| Crystal | Space group | Method | Result |
|---|---|---|---|
| Hg4ZnTe5 | R3m | the study of doping limits (r2SCAN+rVV10, against HSE06's band edges) | n-type doping limit below the conduction-band bottom -0.43 eV; p-type doping limit above the valence-band top -0.53 eV |
| orthorhombic Ge2Si | Imma | the study of doping limits (r2SCAN, against HSE06's band edges) | n-type doping limit below the conduction-band bottom -0.57 eV; p-type doping limit above the valence-band top -1.66 eV |
| monoclinic Ga2O9Y4 | P21/c | the study of doping limits (r2SCAN, against HSE06's band edges) | n-type doping limit below the conduction-band bottom 1.14 eV; p-type doping limit above the valence-band top 1.28 eV |
| cubic Ge7Si | P-43m | the study of doping limits (r2SCAN, against HSE06's band edges) | n-type doping limit below the conduction-band bottom -0.45 eV |
| orthorhombic CdCu2Se2SnTe2 | Fmm2 | the study of doping limits (r2SCAN+rVV10, against HSE06's band edges) | n-type doping limit below the conduction-band bottom 0.13 eV; p-type doping limit above the valence-band top -0.10 eV |
| BaAg2GeS4 | I-42m | the study of doping limits (r2SCAN, against HSE06's band edges) | n-type doping limit below the conduction-band bottom 0.90 eV |
| chalcopyrite As2BeSn | I-42d | the study of doping limits (r2SCAN, against HSE06's band edges) | n-type doping limit below the conduction-band bottom 0.08 eV; p-type doping limit above the valence-band top -0.36 eV |
| monoclinic AgHg2InSe4 | Cm | the study of doping limits (r2SCAN+rVV10, against HSE06's band edges) | n-type doping limit below the conduction-band bottom -0.44 eV; p-type doping limit above the valence-band top 0.28 eV; lower doping limit -0.44 eV |
| hexagonal KScSe2 | P63/mmc | the study of doping limits (r2SCAN, against HSE06's band edges) | n-type doping limit below the conduction-band bottom -0.77 eV; p-type doping limit above the valence-band top -0.55 eV; higher doping limit -0.55 eV |
| monoclinic O5Ti2Tl2 | C2/m | the study of doping limits (r2SCAN, against HSE06's band edges) | n-type doping limit below the conduction-band bottom 0.65 eV |
| Ga4SnS7 | Pc | the study of doping limits (r2SCAN, against HSE06's band edges) | n-type doping limit below the conduction-band bottom 0.81 eV; p-type doping limit above the valence-band top 0.56 eV |
| monoclinic Br4GeI2Zn | C2/c | the study of doping limits (r2SCAN+rVV10, against HSE06's band edges) | n-type doping limit below the conduction-band bottom 0.79 eV |
| monoclinic K2NbO6Ta | Cm | the study of doping limits (r2SCAN, against HSE06's band edges) | n-type doping limit below the conduction-band bottom -0.87 eV |
| trigonal Li2Mg3P4Sn | P-3m1 | the study of doping limits (r2SCAN, against HSE06's band edges) | n-type doping limit below the conduction-band bottom 0.10 eV |
| monoclinic HfSe3 | P21/m | the study of doping limits (r2SCAN+rVV10, against HSE06's band edges) | n-type doping limit below the conduction-band bottom -0.34 eV; p-type doping limit above the valence-band top -0.83 eV |
| Ba6ZrO8 | Fm-3m | the study of doping limits (r2SCAN, against HSE06's band edges) | n-type doping limit below the conduction-band bottom -0.31 eV; p-type doping limit above the valence-band top 1.04 eV |
| monoclinic GaInO3 | C2/m | the study of doping limits (r2SCAN, against HSE06's band edges) | n-type doping limit below the conduction-band bottom -1.80 eV; p-type doping limit above the valence-band top 0.82 eV |
| tetragonal AsGa4P2Sb | I-4 | the study of doping limits (r2SCAN+rVV10, against HSE06's band edges) | n-type doping limit below the conduction-band bottom -0.17 eV; p-type doping limit above the valence-band top -0.76 eV |
| pyrite-type O2Sn | Pa-3 | the study of doping limits (r2SCAN, against HSE06's band edges) | n-type doping limit below the conduction-band bottom -2.32 eV; p-type doping limit above the valence-band top 1.30 eV |
| Ag2InGaSe4 | I-4 | the study of doping limits (r2SCAN+rVV10, against HSE06's band edges) | n-type doping limit below the conduction-band bottom 0.12 eV; p-type doping limit above the valence-band top -0.01 eV; lower doping limit -0.01 eV |
| rhombohedral BSe3W | R3m | the study of doping limits (r2SCAN+rVV10, against HSE06's band edges) | n-type doping limit below the conduction-band bottom -0.60 eV |
| rhombohedral Bi3S6Sc | R-3 | the study of doping limits (r2SCAN+rVV10, against HSE06's band edges) | n-type doping limit below the conduction-band bottom 0.41 eV; p-type doping limit above the valence-band top 0.62 eV |
| Ag2MgGeTe4 | I-42m | the study of doping limits (r2SCAN+rVV10, against HSE06's band edges) | n-type doping limit below the conduction-band bottom 0.37 eV; p-type doping limit above the valence-band top -0.04 eV |
| monoclinic Hf3S4Se2 | C2/m | the study of doping limits (r2SCAN+rVV10, against HSE06's band edges) | n-type doping limit below the conduction-band bottom -0.89 eV |
| hexagonal AlGeTe | P63mc | the study of doping limits (r2SCAN+rVV10, against HSE06's band edges) | n-type doping limit below the conduction-band bottom -0.05 eV; p-type doping limit above the valence-band top -0.73 eV |
| orthorhombic CdHg2STe2 | Cmc21 | the study of doping limits (r2SCAN+rVV10, against HSE06's band edges) | n-type doping limit below the conduction-band bottom -0.51 eV; p-type doping limit above the valence-band top -0.07 eV; higher doping limit -0.07 eV |
| monoclinic As3SbTe6 | P21/m | the study of doping limits (r2SCAN+rVV10, against HSE06's band edges) | n-type doping limit below the conduction-band bottom 0.25 eV; p-type doping limit above the valence-band top -0.06 eV |
| Na2In2SiSe6 | Cc | the study of doping limits (r2SCAN+rVV10, against HSE06's band edges) | n-type doping limit below the conduction-band bottom 0.47 eV |
| orthorhombic S2Sb2Se | Pnma | the study of doping limits (r2SCAN+rVV10, against HSE06's band edges) | n-type doping limit below the conduction-band bottom 0.04 eV; p-type doping limit above the valence-band top -0.36 eV |
| Cd2Sn2Sb3As | C2 | the study of doping limits (r2SCAN+rVV10, against HSE06's band edges) | n-type doping limit below the conduction-band bottom -0.50 eV; p-type doping limit above the valence-band top -0.15 eV; lower doping limit -0.50 eV |
| orthorhombic Ag2CdGeS4 | Pna21 | the study of doping limits (r2SCAN, against HSE06's band edges) | n-type doping limit below the conduction-band bottom 0.39 eV; p-type doping limit above the valence-band top 0.40 eV; higher doping limit 0.40 eV |
| orthorhombic HfIn2O5 | Pnma | the study of doping limits (r2SCAN, against HSE06's band edges) | n-type doping limit below the conduction-band bottom -0.51 eV; p-type doping limit above the valence-band top 2.17 eV |